When a N–N defect pair (N(O)–N(O)) in anatase (titanium dioxide) (charge -1, spin 1/2, about C1 symmetry, nucleus: Ti with 5 O at 1.92 to 2.00 Å and 1 N at 1.97 Å, 1.97 Å from the atom with the most spin) is calculated with r2SCAN on HSE06 geometries (remark: this charge is never the stable one; the sign means little, as η is near 1), the quadrupole coupling eQVzz/h of ⁴⁷Ti is -13.9 MHz. When the band of the bend of OH bonded to Si (mixed with the motion of the slab's own bonds; Si-O stretch of OH bonded to Si; the 2nd highest in wavenumber of 3 such; one mode per cell) at the reacting site before the step O-H* + SiMe2(NMe2)2 → O-SiMe(NMe2)2* + CH4 on a-SiO2 with 4.1 surface OH sites per nm² (1.5 nm² cell) is calculated with DFT (PBEsol) (remark: not checked against measurements; one small patch, and a learned potential made the glass; less sure, as it couples to atoms that were held), the infrared intensity (per cell, field normal to the surface) is 55 km/mol. We ran r2SCAN meta-GGA on an O atom (bonded to 1 Ga and 2 Zn; to 2 Ga and 2 Zn without the defect; 3.01 Å from the defect) at an O vacancy holding two H (charge 0; as two H on metals; the missing O was bonded to 1 In, 1 Ga and 2 Zn; nearest metals Zn at 1.9 Å, Zn at 2.0 Å, In at 2.2 Å, Ga at 2.3 Å and Ga at 3.6 Å) in amorphous In-Ga-Zn-O (In:Ga:Zn = 1:4:1) (remark: not checked against measurements; a learned potential made the glass; includes a lasting rearrangement of the glass; with the core hole its sign may differ) and found that its initial-state O 1s binding-energy shift (relative to its element's mean in the defect-free film) is -0.19 eV and its initial-state O 1s binding-energy shift (relative to the same atom without the defect) is 0.05 eV. When an N vacancy near the interface of SiO2 on Si3N4 (model 2) (0.4 Å into the amorphous SiO2 from interface 2, at a site bonded to 3 Si) is calculated with HSE06 hybrid DFT (remark: one site in one model; includes a wider rearrangement of the stack; the defect moves or rebonds away from this site; this method missed its lab check; includes rebonding), the mass-weighted displacement ΔQ between the charge states (+1/-1) is 15.6 amu^½ Å. We ran DFT (PBEsol) on the F adatom on the (110) surface of cubic ruthenium aluminide (#221) (unreconstructed, with the step along [1-11], on the vicinal (5 4 -1) surface with terraces 10.9 Å wide, one F per 10.3 Å of step, with F in the terrace's middle, bonded to 2 Al of the terrace and 1 Ru of the terrace) (remark: converged only to about 0.04 eV) and found that its change in the work function from the clean surface's is 0.03 eV. When an Al dopant on a Si site in zircon (ZrSiO4) (charge +1, spin 1, about C2 symmetry, nucleus: O with 1 Si at 1.63 Å and 2 Zr at 2.13 to 2.32 Å, 2.79 Å from the atom with the most spin, mean of 2 alike) is calculated with r2SCAN on HSE06 geometries (remark: a lower, rearranged state exists; in a test radical the isotropic part was over 25% off the all-electron value), the isotropic ¹⁷O hyperfine coupling a is -3.91 MHz and the axial ¹⁷O hyperfine coupling b (A∥ = a + 2b) is -4.19 MHz. We ran HSE06 hybrid DFT on a vanadium dopant on an In site in cubic ordered In0.25Al0.75As (#215) (an ordered alloy) (remark: this method missed its lab check on levels) and found that its emission width at 300 K (hole capture at charge -1) is 0.24 eV. When a Ga atom (bonded to 5 O; to 4 O without the defect; 3.79 Å from the defect) at an O vacancy holding two H (charge +2; as one H on metal and a hydroxyl; the missing O was bonded to 2 In and 2 Zn; nearest metals In at 2.1 Å, In at 2.1 Å, Zn at 2.2 Å, Zn at 2.5 Å and Ga at 3.4 Å) in amorphous InGaZnO4 (cooled at 3 K/ps) is calculated with HSE06 on r2SCAN geometries (remark: such values missed their lab check; a learned potential made the glass), the quadrupole coupling C_Q of ⁷¹Ga is 26.8 MHz.